Computed values

Q: What does r2SCAN give for Sc6Mg2O in Fm-3m?
A: The bulk modulus K is 65 GPa.

Q: What does r2SCAN give for WRh3Ga2 in P4/mmm?
A: The bulk modulus K is 245 GPa.